Computed values

## polar orthorhombic (Pca21) Hf0.5Zr0.5O2 with Ce on 6.25% of the cation sites, biaxially strained (-1%) (001) film, one Hf15Zr15Ce2O64 special quasi-random supercell, monodomain state, direction 1 the long axis and direction 3 the polar axis, with P measured from fluorite
r²SCAN results
remark: not checked against measurements
piezoelectric constant d33,f of a clamped film (along its normal): -2.79 pm/V

## yttrium-doped wurtzite AlN (33.3% of cation sites), (0001) film, -3% biaxial strain, one Al32Y16N48 SQS, single-domain
LDA results
remark: the same calculation in r2SCAN+rVV10 missed its lab check
piezoelectric constant d33,f of a clamped film (along its normal): 5.36 pm/V

## polar orthorhombic (Pca21) Hf0.5Zr0.5O2 with Ba on 3.12% of the cation sites and compensating vacancies on 1.56% of the O sites, (001) film at -2% biaxial strain, one quasi-random Zr16Hf15BaO63 cell, single domain, axis 1 the long one and 3 along the polarization as counted from fluorite
r2SCAN+rVV10 results
remark: not checked against measurements; functionals disagree widely
piezoelectric constant d33,f of a clamped film (along its normal): -2.55 pm/V

## wurtzite ZnO with Mg on 66.7% of the cation sites, (0001) film at +1% biaxial strain, one quasi-random Mg32Zn16O48 cell, single domain
r2SCAN+rVV10 results
remark: this method missed its lab check
piezoelectric constant d33,f of a clamped film (along its normal): 14.36 pm/V

## wurtzite AlN with Ca on 16.7% of the cation sites and Zr on 16.7% of the cation sites, (0001) film at +3% biaxial strain, one quasi-random Al32Ca8Zr8N48 cell, single domain
LDA results
remark: the same calculation in r2SCAN+rVV10 missed its lab check
piezoelectric constant d33,f of a clamped film (along its normal): 19.74 pm/V

## strontium-doped Hf0.5Zr0.5O2 in the polar Pca2_1 phase, Sr on 3.12% of cation sites with compensating V_O on 1.56% of O sites, biaxially strained (+3%) (111) film, one Zr16Hf15SrO63 special quasi-random supercell, monodomain state, direction 1 the long axis and direction 3 the polar axis, with P measured from fluorite
LDA results
remark: not checked against measurements; functionals disagree widely
piezoelectric constant d33,f of a clamped film (along its normal): 3.94 pm/V

## gallium- and scandium-doped Pca2_1 ZrO2 with the two dopants on 6.25% and 6.25% of the cation sites respectively and 3.12% of the O sites vacant for charge compensation, 0 GPa, Zr28Ga2Sc2O62 quasirandom supercell, single configuration, single domain, 1-axis on the long axis, 3-axis on the polarization vector as defined from cubic fluorite
LDA results
remark: not checked against measurements; the polar phase is strongly distorted; functionals disagree widely
piezoelectric constant d33,f of a clamped film (along c): -24.19 pm/V

## aluminum-doped HfO2 in the polar Pca2_1 phase, Al on 12.5% of cation sites with compensating V_O on 3.12% of O sites, biaxially strained (-2%) (111) film, one Hf28Al4O62 special quasi-random supercell, monodomain state, direction 1 the long axis and direction 3 the polar axis, with P measured from fluorite
r²SCAN results
remark: not checked against measurements; a more distorted form of the stress-free polar phase is lower
piezoelectric constant d33,f of a clamped film (along its normal): -4.83 pm/V